Pd12Zn3As (space group P4/mmm) by DFT-r2SCAN → real permittivity ε′ at 633 nm -9.2, imaginary permittivity ε″ at 633 nm 25